GST124 (R3m), platinum substituting for germanium, 1 out of 4
functional: HSE06 hybrid DFT
computed HOMO-LUMO gap: 0.041 eV

InSiTe3 (P-31m), bismuth substituting for silicon, 8.33% Bi substitution
functional: M06-SX
net μ_spin per cell: 1 μ_B
highest spin magnetic moment among all atomic sites: 0.127 μ_B

Li2Cd2Ag (P4/m)
functional: DFT (PBEsol)
formation enthalpy: -0.2 eV per atom

Si4CSn3 (P-4m2)
functional: r2SCAN meta-GGA
density of states within about 0.4 eV of the Fermi energy: 0.222 states/eV per atom

CsY2F7 (Cmmm), neutral vacant fluorine site (site 3 of 3), 40-atom supercell, elemental reference states
functional: r2SCAN+D3(BJ)
E_form: 6.8 eV

Ba3Au4 (Immm), (010) surface, 11.7 Å film
functional: HSE06 hybrid DFT
remark: doubtful: it includes the strain energy of another functional's geometry
specific surface energy: 0.5 J/m^2

TiNbCSn (P-6m2), gallium substituting for tin (next to 6 Nb and 6 Sn), 1 out of 8
functional: DFT (PBEsol)
ΔE_sub: -0.5 eV

Nb2Ir3Co3 (Amm2)
functional: r2SCAN meta-GGA
cell length a: 4.316 angstrom
b lattice parameter: 5.431 angstrom
lattice constant c: 9.408 angstrom
ρ: 14.14 g/cm³
average distance from each atom to its closest neighbor: 2.652 angstrom
average distance from Nb to its 12 nearest neighbors: 2.704 angstrom

MgLa3In12 (P4/mmm), hafnium substituting for lanthanum (site 1 of 2), 1 out of 6
functional: r2SCAN+SOC
remark: doubtful: it includes the strain energy of another functional's geometry
ΔE_sub: 2.1 eV

MgZrPdAg (F-43m), (110) facet, thickness t = 9.3 Å
functional: DFT (PBEsol)
density of states within about 0.2 eV of the Fermi energy: 0.675 states/eV per atom

Nb8Ni (I4/mmm)
functional: HSEsol
computed electronic band gap: 0.0 eV

Rb2MnSe2 (Ibam), sodium substituting for rubidium, 1 out of 12
functional: BEEF-vdW
remark: not the ground state; doubtful: it includes the strain energy of another functional's geometry
ΔE_sub: 0.6 eV

Ta6WMo (I4/mmm), (100) surface, 6.9 Å film
functional: HSE06 hybrid DFT
remark: doubtful: it includes the strain energy of another functional's geometry
specific surface energy: 2.9 J/m^2

TiTaNbIr (F-43m), (110) surface, 8.9 Å film
functional: DFT-LDA
computed electronic band gap: 0.0 eV

Cd2Zn4SeTe5 (P1), Sb substituting for Zn (site 1 of 4), 1 in 8
functional: mBEEF
computed largest spacing between adjacent energy levels near the Fermi level: 0.560 eV
computed HOMO-LUMO gap: 0.000 eV

Nb4Mo, film, in (110) orientation,, ~10 Å slab cut parallel to {310} of the cubic parent structure, with Ta occupying the outermost Nb sites
functional: r2SCAN meta-GGA
work function: 3.8 eV